First-principles data

According to r²SCAN+rVV10, the etch step SF4(g) → F (on 1 Sn) + SF3 (on 1 O) (SF4 breaking its S-F bond) on bare (110)-oriented rutile SnO<sub>2</sub> surface (cell area 1.29 nm²) (remark: sensitive to the slab's thickness) has a zero-point correction to the reaction energy (from the separated reactants to the product) of 0.03 eV.
According to r2SCAN, an O atom (bonded to 4 Zn; 3.81 Å from the defect) at an O vacancy holding two H (charge 0; as two H on metals; the missing O was bonded to 1 In and 3 Zn; nearest metals In at 2.0 Å, Zn at 2.1 Å, Zn at 2.1 Å, Zn at 2.3 Å and In at 3.3 Å) in amorphous In-Zn-O with In:Zn = 1:3 (remark: not checked against measurements; a learned potential made the glass; with the core hole its sign may differ) has an initial-state O 1s binding-energy shift (relative to its element's mean in the defect-free film) of 0.05 eV and an initial-state O 1s binding-energy shift (relative to the same atom without the defect) of 0.03 eV.
According to PBEsol at r²SCAN's lattice, the B<sub>Si</sub>–Va<sub>C</sub> pair in 4H-SiC (P6<sub>3</sub>mc) (4H polytype, charge 0, Cs symmetry, local vibrational mode: the highest of 2, mostly of atoms other than the defect's B, in a phonon gap) (remark: its lab check passed, but had no case like this) has a harmonic wavenumber of 703 cm-1.
At the PBEsol level, Ga diffusing along the Rh(111)/TiN(111) CSL interface (Ti termination) (domain-matched at 16:13 surface unit cells, 13.9° twist, TiN carrying strains of -0.4% and -0.4%) (remark: the same calculation in r2SCAN missed its lab check; an idealized interface) shows an energy of the substitutional Ga above the most stable state of Ga there of 0.00 eV.
According to PBEsol on HSE06 geometries, the Ge<sub>Al</sub>–Ge<sub>Al</sub> pair in AlN (charge +1, spin 1/2, about Cs symmetry, nucleus: Al with 4 N at 1.88 to 1.90 Å, 3.16 Å from the atom with the most spin, mean of 2 alike) (remark: this charge is never the stable one; the isotropic part lacks core polarization) has an isotropic ²⁷Al hyperfine coupling a of 16.3 MHz and an axial ²⁷Al hyperfine coupling b (A∥ = a + 2b) of 0.76 MHz.
At the r2SCAN level, an O atom (bonded to 3 In and 1 Zn; 3.51 Å from the defect) at an O vacancy (charge +2; the missing O was bonded to 2 In and 1 Zn; nearest metals Zn at 2.2 Å, In at 2.6 Å, In at 2.6 Å, Zn at 2.9 Å and In at 3.1 Å) in amorphous In-Ga-Zn oxide (In:Ga:Zn = 3:1:2) (remark: such values missed their lab check; a learned potential made the glass) shows a quadrupole coupling C_Q of ¹⁷O of -1.72 MHz and a field-gradient asymmetry η of 0.36.
According to rev-vdW-DF2, SiH<sub>3</sub>CH<sub>3</sub>* on CsCl-structured RuSi(110), Ru/Si-terminated, precovered with 14.4 Si nm⁻² (supercell area of 0.97 nm²) (remark: this method missed its lab check on clean surfaces; it may split as it lands; it binds differently on the clean surface) has a change in adsorption energy from the clean surface (positive if weaker) of 1.35 eV.
At the r²SCAN+rVV10 level, the etch step (*N)2(*NH)SiF + HF(g) + HF(g) → (*N)(*NH)SiF2 + *NH + HF(g) (HF breaking the Si-N back bond (to *N), with a second HF as the proton's relay) on amorphous Si3N4 with 4.3 NH2 and 4.3 NH per nm² (at the Si that starts bonded to F at 1.61, N at 1.70, N at 1.78 and N at 1.82 Å, whose 1.78 Å bond breaks, 1.16 nm² cell) (remark: a proton is already shared or passed in the adsorbed state; one patch of a glass that a learned potential made; one site of one small amorphous model; the surface is metastable, as it has a lower form) shows a zero-point correction to the activation barrier (from the adsorbed state) of 0.00 eV and a zero-point correction to the co-adsorption energy of both molecules before reaction of 0.17 eV.
According to harmonic transition-state theory on optB88-vdW//rev-vdW-DF2, the surface reaction HCOOH_ads → COOH_ads + H_ads on Ir(111) with 2.9 × 10¹⁴ cm⁻² of preadsorbed CH<sub>2</sub>CHCH<sub>2</sub> (supercell area of 1.03 nm²) (remark: the same calculation in rev-vdW-DF2 missed its lab check on clean surfaces' barriers) has a log10 of the forward rate constant in s⁻¹ (200 °C) of 3.8, a log10 of the forward rate constant in s⁻¹ (300 °C) of 5.2, a log10 of the forward rate constant in s⁻¹ (400 °C) of 6.2 and a log10 of the backward rate constant in s⁻¹ (300 °C, per site at unit coverages) of 0.0.
At the r²SCAN+rVV10 level, polar orthorhombic ZrO<sub>2</sub> (space group Pca2₁) (epitaxially strained to the (101) plane of the polar phase at -3% biaxial strain, in its own lowest-energy orientation) (remark: not checked against measurements) shows an energy relative to the polar Pca21 film of 0.0 meV per formula unit.
At the harmonic transition-state theory on optB88-vdW//rev-vdW-DF2 level, oxygen-assisted abstraction RuCl2(CO)3* + O* → RuCl2(CO)2* + CO2* on Ru(0001) precovered with 10.1 O per nm² (1.59 nm² cell) (remark: the same calculation in rev-vdW-DF2 missed its lab check on clean surfaces' barriers; the barrier may be too high, as the path starts above the reactants' lowest state; the barrier may be too low, as DFT didn't follow the whole path; a lower path may have been missed; DFT didn't follow the whole path; may be too fast, as any rise to the separated fragments isn't counted) shows a log10 of the forward rate constant in s⁻¹ (200 °C, per site at unit coverages) of -9.0, a log10 of the forward rate constant in s⁻¹ (300 °C, per site at unit coverages) of -5.1 and a log10 of the forward rate constant in s⁻¹ (400 °C, per site at unit coverages) of -2.3.
At the rev-vdW-DF2//r²SCAN+rVV10 level, the etch step *NH2 + *NH → *N + NH3(g) (NH3 forming from NH2 and a neighbouring NH; once the site has reacted with 3 HF) on adsorbate-free ZrN(100) (1.36 nm² supercell) (remark: not checked against measurements; a higher saddle may lie on the way; its electronic state is in doubt; the initial surface may have a lower form; the saddle covers only a later part of the step; the saddle covers only part of the step) shows a reverse barrier (from the adsorbed products) of 1.26 eV.
According to HSE06 on r²SCAN geometries, an In atom (bonded to 6 O; 3.69 Å from the defect) at interstitial H (charge -1; as a hydroxyl; nearest metals In at 2.6 Å, Ga at 2.8 Å, In at 2.9 Å, Ga at 3.0 Å and In at 3.1 Å) in amorphous multicomponent oxide with In, Ga and Zn cations in a mole ratio of 2:3:1 (remark: such values missed their lab check, which had only other elements; a learned potential made the glass; metals trap two of the electrons, and in HSE06 such forms are almost never as stable as charge +1; includes a lasting rearrangement of the glass) has a quadrupole coupling C_Q of ¹¹⁵In of -109 MHz.
According to TASK, interstitial H near the interfaces of ZrO<sub>2</sub> on an interfacial SiO<sub>2</sub> layer on Si(001) (1.0 Å into amorphous ZrO<sub>2</sub> from interface 3 (the second SiO<sub>2</sub>/ZrO<sub>2</sub> interface), bonded to 1 O at charge +1 and to 2 Zr at charge -1) (remark: one site in one model; shallow levels aren't counted; its depth differs with its charge) has a stable charge with the Fermi level at the VBM of Si of 1 e and a stable charge with the Fermi level at the CBM of Si of -1 e.
At the r²SCAN+rVV10 level, one Kr atom in Y<sub>2</sub>Si<sub>2</sub>O<sub>7</sub> in the amorphous state (at one cell's bottleneck, in a ring of 4 Y, 2 Si and 6 O atoms, centred 1.39 Å from the nearest atom of the undisturbed glass, closest contact Kr to O 2.71 Å) (remark: a learned potential made the glass; bonds of the glass change; a lower path may be missing) shows a length of the hop over the barrier of 4.7 Å, a largest net move of an atom of the glass in the hop over the barrier of 0.7 Å, a barrier of that single hop from its shallower side (at coarser settings) of 2.72 eV and a barrier of that single hop from its deeper side (at coarser settings) of 3.21 eV.
At the PBEsol on rescaled r²SCAN geometries level, a free-standing 1.14 nm thick (110) film of WSi2 (I4/mmm) (5 atomic layers, with 5.6 F atoms/nm² adsorbed in an ordered layer on the top face) (remark: not checked against measurements) shows an adsorption energy per F atom (against ½ F2, negative if bound, without zero-point energy) of -3.67 eV.